Hf2Pd3Si4 (P-3m1), in the Hf2Ni3Si4 lattice
functional: vdW-DF-C09
electronic density of states near the Fermi level (within about 0.2 eV): 0.334 states/eV per atom

ZrMoCrN3 (Imm2)
functional: PBEsol
electronic density of states near the Fermi level (within about 0.2 eV): 0.603 states/eV per atom

titanium nitride (P-6m2)
functional: WC
electronic density of states near the Fermi level (within about 0.2 eV): 0.677 states/eV per atom
mean Fermi velocity ⟨vF⟩: 2.725 10⁵ m/s
near-EF spin polarization: 32.04 %
largest local spin magnetic moment μ_spin: 0.336 Bohr magnetons

SrMoF6 (R-3)
functional: PBEsol
electronic density of states near the Fermi level (within about 0.2 eV): 0.962 states/eV per atom
near-EF spin polarization: 100 %
largest local spin magnetic moment μ_spin: 1.679 Bohr magnetons